Simulation summary

PBEsol+DMFT gives Co4Ag3 [R-3m] a largest long-lived d-shell local moment in the paramagnetic state of 1.083 μB, an instantaneous d-shell moment (maximum over sites) of 1.710 μB and a mass enhancement factor of 2.943.

r2SCAN+D3(BJ) predicts that TiPt2Se3Te3 [P31m] (-1.2% biaxial strain in the (0001) plane) has an energy relative to the unstrained structure of 2.063 meV/atom and an average of the two in-plane principal stresses (tension taken as positive) of -1.140 GPa.

r2SCAN gives NbRu3O8 [C2/m] a DOS near EF (about ±0.4 eV) of 0.656 states/eV per atom.

r2SCAN predicts that Hg7O3Cl2 [Pbcm] (-2% biaxial strain in the (001) plane) has a calculated band-gap energy of 1.32 eV.

PBEsol gives FrKNaAs [P-3m1] a bulk modulus B of 7 GPa.

MACE-MPA-0 (machine-learned potential) predicts that Co6Ru [C2/m] has a formation energy from the elements of 0.10 eV/atom.

MACE-MPA-0 (machine-learned potential) predicts that Mg3BeN2O [P4/mmm] (remark: without LO-TO splitting) has a maximum zone-center phonon frequency (no LO-TO splitting) of 1231 1/cm.

HSE06 gives BaGeO3 [R-3m] (keeping the BaSiO3 lattice) a bulk modulus B of 200 GPa.

PET-OMat-S (machine-learned potential) predicts that Ag6Sn [R-3m] has a volume per atom of 18.8 Å^3/atom.

PBEsol gives TiGe3 [Cmcm] a formation energy from the elements of -0.30 eV/atom.

PBEsol predicts that InAl3NAs3 [Pmm2] has a shear modulus (VRH average) of 38.80 GPa, a Hill Young's modulus EH of 100.6 GPa, a polycrystalline Poisson's ratio ν (Hill average) of 0.297, a hardness (Vickers, empirical estimate) of 5.859 GPa and an aggregate compressional wave velocity VP of 5.439 km s⁻¹.

PBEsol gives CaCdPH [R-3m] (keeping the CaZnPH lattice) a shear modulus (VRH average) of 46.35 GPa, a Hill Young's modulus EH of 118.8 GPa, a second-order elastic constant C11 of 172.5 GPa, a second-order elastic constant C12 of 82.57 GPa and a second-order elastic constant C13 of 57.77 GPa.

r2SCAN gives ordered Mg0.75Zn0.25S [P-43m] a formation energy from the elements of -1.48 eV/atom.

r2SCAN predicts that Zn2Sc3AlO8 [R-3m] has a unit-cell edge length a of 6.121 Å, a c-axis lattice parameter of 14.66 Å, a calculated density of 4.404 g/cm³ and a mean NN distance of 1.987 Å.

evGW@r2SCAN gives Mo2VReTe8 [Imm2] (under biaxial strain of -2% in the (010) plane) a calculated Eg (direct) of 1.289 eV.

HSE06 predicts that rhombohedral BiAlO3 [R3c] (under biaxial strain of +2% in the (10-10) plane) has a calculated band-gap energy of 4.16 eV.

AM05 gives Ag2F3 [P4/mmm] (remark: doubtful: it includes the strain energy of another functional's geometry) an E − E(R-3c) of 35.96 meV/atom.

PBEsol gives ordered Ca2Cu4Sn0.5Ge0.5As3 [I-42m] a formation energy from the elements of -0.51 eV/atom.

r2SCAN predicts that K2LiP [Cmcm] (remark: without LO-TO splitting) has a maximum zone-center phonon frequency (no LO-TO splitting) of 534 1/cm.

PBEsol+D3(BJ) gives TeAsI [P2_1/m] (under biaxial strain of +2.4% in the (100) plane) (remark: doubtful) an effective mass of electrons of 0.23 m0.

LDA predicts that SnAu2InBi [P3m1] has a DOS near EF (about ±0.2 eV) of 0.371 states/eV per atom.

HSE06 predicts that CrAl3 [I4/mmm] has a DOS near EF (about ±0.4 eV) of 0.221 states/eV per atom, a shear modulus (VRH average) of 79.92 GPa, a Hill Young's modulus EH of 184.8 GPa, a largest single-site spin moment (m_max) of 3.461 μB, a polycrystalline Poisson's ratio ν (Hill average) of 0.157 and an aggregate compressional wave velocity VP of 7.367 km s⁻¹.

r2SCAN gives Rb2CuAuI6 [I4/mmm] a formation energy from the elements of -0.93 eV/atom.

LDA predicts that Pb3Cd2S5 [I4/mmm] (under biaxial strain of -0.75% in the (100) plane) has an effective mass of electrons of 0.23 m0.